First-principles data

| Compound | Space group | System | Method | Remark | Result |
|---|---|---|---|---|---|
| TaZn$_2$Al$_5$ | C2/m | Ni$_\text{Zn}$, doped with 12.5% nickel | DFT (r2SCAN) | - | N(E) within ~0.4 eV of E$_F$ 0.342 states/eV per atom |
| NbNi3 | P63/mmc | - | mBEEF | - | N(E) within ~0.4 eV of E$_F$ 0.544 states/eV per atom |
| PdAu$_9$Ag$_2$ | P4/mmm | neutral V$_\text{Ag}$, simulation box of 24 atoms | DFT-PBEsol | - | N(E) within ~0.4 eV of E$_F$ 0.316 states/eV per atom |
| LaYAl$_2$ | Fm$\bar{3}$m | neutral V$_\text{Y}$, simulation box of 32 atoms | DFT (r2SCAN) | - | N(E) within ~0.4 eV of E$_F$ 0.460 states/eV per atom |
| CaMg$_5$Sc$_4$ | P4/mmm | neutral V$_\text{Sc}$ (next to 8 Mg and 6 Sc), simulation box of 40 atoms | BEEF-vdW | - | N(E) within ~0.4 eV of E$_F$ 1.106 states/eV per atom |
| 1T-TaS$_2$ | - | O$_\text{S}$, doped with 25% oxygen | DFT (r2SCAN) | - | N(E) within ~0.4 eV of E$_F$ 0.558 states/eV per atom |
| SrLa$_2$Ag | P4mm | Na$_\text{Sr}$, substituted fraction x = 1/8 | DFT (r2SCAN) | - | N(E) within ~0.4 eV of E$_F$ 1.143 states/eV per atom |
| tetragonal Cu$_3$AsS$_4$ | - | I$_\text{S}$, substituted fraction x = 1/16 | r2SCAN+SOC | - | N(E) within ~0.4 eV of E$_F$ 0.296 states/eV per atom |
| CrFe2Al | P4/mmm | - | MS-B86bl | doubtful: the cells may be in different spin or electronic states, so their differences needn't come from the stated change | N(E) within ~0.4 eV of E$_F$ 0.722 states/eV per atom; spin polarization ratio near the Fermi energy 61.06 %; max. atomic spin moment m$_s$ 1.102 μB |
| Mn6BGe2 | P-62m | - | r2SCAN+rVV10 | - | N(E) within ~0.4 eV of E$_F$ 0.481 states/eV per atom; spin polarization ratio near the Fermi energy -35.80 %; max. atomic spin moment m$_s$ 3.374 μB |
| SrLaIr | P3m1 | neutral La$_\text{Ir}$, simulation box of 27 atoms | hybrid DFT (HSE06) | - | N(E) within ~0.4 eV of E$_F$ 0.574 states/eV per atom |
| TiVW$_4$N$_6$ | Pm | neutral Vac$_\text{W}$ (site 2 of 4), simulation box of 24 atoms | hybrid DFT (HSE06) | - | N(E) within ~0.4 eV of E$_F$ 0.085 states/eV per atom |
| LaSc$_3$Al$_8$ | P3m1 | - | r2SCAN+D3(BJ)-ATM | - | N(E) within ~0.4 eV of E$_F$ 0.532 states/eV per atom |
| HfTiInN | P$\bar{3}$m1 | Nb$_\text{Ti}$, substituted fraction x = 1/8 | DFT-PBEsol | - | N(E) within ~0.4 eV of E$_F$ 0.431 states/eV per atom |
| Ca2HfIr3 | P63/mmc | neutral Ca vacancy, 36-atom cell | HSE12 | - | N(E) within ~0.4 eV of E$_F$ 0.399 states/eV per atom |
| Sc$_3$Zr$_3$MnAs$_2$ | P31m | Na$_\text{Zr}$, substituted fraction x = 1/9 | DFT (r2SCAN) | - | N(E) within ~0.4 eV of E$_F$ 0.883 states/eV per atom |
| AgGa$_3$Al | P6$_3$mc | neutral Ga$_\text{Ag}$, simulation box of 40 atoms | DFT (r2SCAN) | doubtful | N(E) within ~0.4 eV of E$_F$ 0.313 states/eV per atom |
| Au$_2$AgZn | P4/mmm | - | hybrid DFT (HSE06) | - | N(E) within ~0.4 eV of E$_F$ 0.223 states/eV per atom |
| NbMoS$_2$Se$_2$ | Pmm2 | neutral O$_\text{i}$, simulation box of 24 atoms | DFT (r2SCAN) | - | N(E) within ~0.4 eV of E$_F$ 0.411 states/eV per atom |
| Mn$_2$Pd$_3$Au$_6$ | C2/m | - | DFT (LDA) | - | N(E) within ~0.4 eV of E$_F$ 0.414 states/eV per atom; spin polarization ratio near the Fermi energy -24.32 %; max. atomic spin moment m$_s$ 3.823 μB |
| RuIr$_3$Pt$_2$Ni$_2$Si$_8$ | Cm | - | DFT (r2SCAN) | - | N(E) within ~0.4 eV of E$_F$ 0.292 states/eV per atom; enthalpy of mixing ΔH$_{mix}$ from the Amm2 end members Ir$_2$PtNiSi$_4$ and Ru$_2$PtNiSi$_4$ -6.774 meV/atom |
| Ba$_2$IrCuO$_6$ | I4/m | K$_\text{Ba}$, substituted fraction x = 1/6 | GAM | not the ground state | N(E) within ~0.4 eV of E$_F$ 0.702 states/eV per atom; spin polarization ratio near the Fermi energy 3.55 %; cell spin magnetic moment 3.826 μB; max. atomic spin moment m$_s$ 1.235 μB |
| Sc$_4$CoCu$_3$ | P4/mmm | Zn$_\text{Cu}$ (site 1 of 2), substituted fraction x = 1/12 | DFT-PBEsol | - | N(E) within ~0.4 eV of E$_F$ 0.775 states/eV per atom; spin polarization ratio near the Fermi energy -1.27 %; max. atomic spin moment m$_s$ 0.537 μB |
| Ca$_2$Pt$_4$CuGe$_3$ | P$\bar{4}$m2 | neutral V$_\text{Ge}$ (5-fold site), simulation box of 30 atoms | DFT-PBEsol | - | N(E) within ~0.4 eV of E$_F$ 0.463 states/eV per atom |
| NbAu$_2$ | P6/mmm | Sb$_\text{Au}$, substituted fraction x = 1/18 | hybrid DFT (HSE06) | - | N(E) within ~0.4 eV of E$_F$ 0.439 states/eV per atom |
| La2Pd4Sn3Ge | C222 | Zn substituting for Sn (4-fold site), 1 in 9 | BEEF-vdW | - | N(E) within ~0.4 eV of E$_F$ 0.608 states/eV per atom |
| HfZrIr2Sb2 | P-42m | - | DFT (LDA) | - | N(E) within ~0.4 eV of E$_F$ 0.314 states/eV per atom; enthalpy of mixing ΔH$_{mix}$ from the P$\bar{4}$2m end members HfIrSb and ZrIrSb -5.567 meV/atom |
| Sc$_4$SiTe$_3$ | P2/c | - | DFT-PBEsol | - | N(E) within ~0.4 eV of E$_F$ 0.440 states/eV per atom |
| LaPdGa$_4$ | Cmcm | - | BEEF-vdW | - | N(E) within ~0.4 eV of E$_F$ 0.352 states/eV per atom |
| Au4InBiSb2 | I4/mmm | As substituting for Bi, 1 in 4 | r2SCAN+SOC | - | N(E) within ~0.4 eV of E$_F$ 0.456 states/eV per atom |
| SnGeIn$_4$Se$_8$ | R3m | - | hybrid DFT (HSE06) | - | N(E) within ~0.4 eV of E$_F$ 0.178 states/eV per atom |
| ZrTiSe2Te2 | Pm | - | HSE06+D3(BJ) | - | N(E) within ~0.4 eV of E$_F$ 0.202 states/eV per atom |